Zn2EuGe2 [#139], constrained to the EuNi2Ge2 lattice by GGA-PBE (remark: doubtful) -> density of states within about 0.2 eV of the Fermi level 0.384 states/eV per atom, spin polarisation near the Fermi level 34.91 %
ZnSiN2 [#187] by r²SCAN -> density of states within about 0.2 eV of the Fermi level 0.377 states/eV per atom
Ge2InSbTe5 [#156] by rev-vdW-DF2 -> density of states within about 0.2 eV of the Fermi level 0.331 states/eV per atom
VNbTaN3 [#156], ε_[0001] = +3%, uniaxial by GGA-PBE (remark: doubtful) -> density of states within about 0.2 eV of the Fermi level 0.092 states/eV per atom
SnPdNiAg [#38] by r2SCAN+rVV10 -> density of states within about 0.2 eV of the Fermi level 0.436 states/eV per atom
Sn2CGe [#115], P = 6 GPa by r²SCAN -> density of states within about 0.2 eV of the Fermi level 0.082 states/eV per atom
FeCoO4, sheet, +2% biaxial strain in its plane by PBE+U -> density of states within about 0.2 eV of the Fermi level 0.366 states/eV per atom, spin polarisation near the Fermi level 98.26 %, largest spin moment on one atom 3.715 μB
AlHfCaSrO6 [#216], biaxially strained by -4.5% in the (001) plane, cell otherwise fixed by GGA-PBE -> density of states within about 0.2 eV of the Fermi level 0.427 states/eV per atom, energy relative to the unstrained cell 69.34 meV/atom, mean in-plane stress, positive in tension -22.35 GPa